Simulation summary

At the HSE level, C on O's site next to a vacancy of O in monoclinic ZrO2 (P21/c) (charge -1, spin 1/2, on the O site with 4 Zr at a mean 2.21 Å and the O site with 3 Zr at a mean 2.09 Å, about C1 symmetry, nucleus: Zr with 7 O at 2.06 to 2.28 Å, 3.39 Å from the atom with the most spin) (remark: hardly checked against measurements for such a metal; the orbital term is left out, and may be large; the isotropic part lacks core polarization) shows a Zr-91 spin-dipolar hyperfine constant A_dip (A∥ = A_iso + 2A_dip) of -0.45 MHz.
According to HSE06 on r2SCAN geometries, an O atom (bonded to 2 In and 1 Ga at 1.82 to 2.15 Å) (the lower in coupling of 2 such) in amorphous In-Ga oxide (In:Ga = 1:1) (defect-free, quenched sample 1) (remark: such values missed their lab check; a learned potential made the glass) has a C_Q(¹⁷O) of 5.24 MHz.
According to ωB97M-V//ωB97X-D3(BJ), the gas-phase dissociative ionization e⁻ + HfCpBr3 → HfBr3⁺ + Cp + 2 e⁻ (remark: not checked against measurements) has a thermodynamic threshold (T = 0 K) of 12.20 eV.
At the r²SCAN level, P substituting for Co at the coincidence interface of Si-terminated CoSi2(111) with Ti(0001) (solute coverage 1 atom per 0.86 nm², 7:12 coincidence cell, 10.9° rotation, Ti strained -2.2% and -2.2%) (remark: not checked against measurements; an idealized interface, with no sites tried inside the Ti; the partner has distorted; the fracture surfaces are metastable; the host has moments that may be an artifact; the interface was relaxed in a higher electronic state; the conductor would break within itself first) shows a free surface segregation energy, bulk CoSi2 substitutional site → CoSi2 fracture surface (negative when surface-bound) of -1.51 eV.